First-principles data

trigonal Rh4S3OCl4 (P3m1) was studied in r2SCAN+rVV10, where its E_f equals -0.78 eV atom⁻¹.